{"compound": "gas-phase reaction In(OMe)3 + NH3 → In(NH2)(OMe)2 + MeOH", "method": "CCSD(T)//PBE0-D3(BJ)", "remark": "not checked against measurements; the saddle lies below the separated products; the reactants first form a complex; the barrier from the reactants' complex may be much higher", "single-step enthalpy barrier at 298 K from separated reactants [kJ/mol]": -41.6}